Calculated properties

formula; symmetry; functional; long-wavelength refractive index; optical permittivity ε_opt; refractive index n (λ = 589 nm); zero-frequency electronic birefringence Δn(0); refractive-index anisotropy at 589 nm; V-number
C6H6Cl2CuN4; P2_1; r2SCAN+rVV10 shifted to the HSE06 gap; 1.84; 3.39; 1.90; 0.241; 0.278; 18